Calculated properties

CH3 overlayer on tetragonal MoSi2(112) with Si termination, 1.24 nm² of surface per periodic cell; RPBE//rev-vdW-DF2 (remark: not checked against measurements; the surface itself rearranges; may be far too high, as forms that rebuild the surface were set aside); mean adsorption energy per adsorbate (negative if bound) (11.3 per nm²): -1.18 eV; mean adsorption energy per adsorbate (negative if bound) (12.1 per nm²): -0.97 eV